| crystal | symmetry | theory | real part ε1 of the complex permittivity for 633 nm light | ε″(633 nm) |
|---|---|---|---|---|
| monoclinic Zr6Pd5Au | C2/m | DFT (r2SCAN) | -8.1 | 12 |
| Ti3Fe2In | P4/mmm | DFT (r2SCAN) | 1.9 | 24 |
| tetragonal LaIr3P | I4mm | DFT (r2SCAN) | -2.3 | 24 |
| Zr3Cu4Zn4 | C2/m | DFT (r2SCAN) | -2.7 | 17 |
| YScAu4Zn2 | R-3m | DFT (r2SCAN) | -8.1 | 9.3 |
| tetragonal HfNi2Si2 | I4/mmm | DFT (r2SCAN) | 4.7 | 13 |
| trigonal Zr8C3N3S2 | P-3m1 | DFT (r2SCAN) | -5.6 | 17 |
| tetragonal YAu2Sb | I4/mmm | DFT (r2SCAN) | -7.6 | 23 |
| monoclinic Y6SnTe5 | C2/m | r2SCAN+rVV10 | 5.0 | 5.0 |
| hexagonal ScZrSnC | P63mc | DFT (r2SCAN) | 2.3 | 20 |
| tetragonal Hf2Al | I4/mcm | DFT (r2SCAN) | 4.8 | 14 |
| tetragonal LaZn2Al2 | I4/mmm | DFT (r2SCAN) | 0.70 | 27 |